First-principles data

- InScSe2 (#166): r2SCAN+rVV10 K0 31 GPa
- SnHf2 (#194): DFT (r2SCAN) K0 121 GPa
- Sc8C3O5 (P4132): DFT (r2SCAN) K0 179 GPa
- Al4CoSr (#51): DFT (r2SCAN) K0 63 GPa
- TaHf2Se6 (#162): r2SCAN+D4 K0 34 GPa
- Sc3Mo2Tl2B8 (P-6m2): DFT (r2SCAN) K0 159 GPa
- Ti15PtO32 (#1): DFT (r2SCAN) K0 214 GPa
- face-centered cubic Ag: DFT (r2SCAN) K0 103 GPa; vs experiment: bulk modulus 103 GPa (isotropic)